DFT results

Calculations on a neutral nitrogen interstitial in anti-NiAs-type niobium nitride (36 atoms per supercell) with GGA-PBEsol yield a density of states within about 0.4 eV of the Fermi energy of 0.208 states/eV per atom.

With optB88-vdW, we obtain for LaThIr6B4 (P6/mmm) a density of states within about 0.4 eV of the Fermi energy of 0.377 states/eV per atom.

Calculations on WMo3N4 (P-6m2) with r²SCAN yield a density of states within about 0.4 eV of the Fermi energy of 0.392 states/eV per atom.

With GGA-PBE, we obtain for Sc substituting for Hf in HfTiSi2 (P21/m) (under -0.8% of biaxial strain in the (001) plane (on the ordered crystal's own axes), 25% Sc) a density of states within about 0.4 eV of the Fermi energy of 0.401 states/eV per atom.

With r2SCAN+rVV10, we obtain for ReRu3 (P63/mmc) a density of states within about 0.4 eV of the Fermi energy of 0.674 states/eV per atom.

With GGA-PBE, we obtain for fcc Ca (Fm-3m) a density of states within about 0.4 eV of the Fermi energy of 1.176 states/eV per atom, an unscreened plasma energy averaged over polarisation directions of 4.234 eV and a mean ρ0 × λ over crystal directions of 12.12 10⁻¹⁶ Ω m².

With SCAN, we obtain for copper a density of states within about 0.4 eV of the Fermi energy of 0.302 states/eV per atom.

Calculations on cubic germanium telluride with r²SCAN yield a density of states within about 0.4 eV of the Fermi energy of 0.155 states/eV per atom.

With GGA-PBEsol, we obtain for a neutral palladium vacancy (11-fold site) in Pd6GeSi2 (P31m) (27 atoms per supercell) a density of states within about 0.4 eV of the Fermi energy of 0.224 states/eV per atom.

Calculations on a cadmium dopant on a manganese site (12-fold site) in Mg2Mn2N (Cmmm) (1 of 12 replaced) with r2SCAN+rVV10 yield a density of states within about 0.4 eV of the Fermi energy of 0.426 states/eV per atom, a DOS spin polarization near EF of -7.11 %, a net spin magnetization integrated over the cell of 4.351 μ_B and a highest spin moment of any atom of 4.095 μ_B.

Calculations on BaIn2SiGe (I4mm) with r²SCAN yield a density of states within about 0.4 eV of the Fermi energy of 0.349 states/eV per atom.

Calculations on Ru2CoSn (Fm-3m) with GGA-PBE yield a density of states within about 0.4 eV of the Fermi energy of 1.367 states/eV per atom, a DOS spin polarization near EF of -29.99 % and a highest spin moment of any atom of 1.992 μ_B.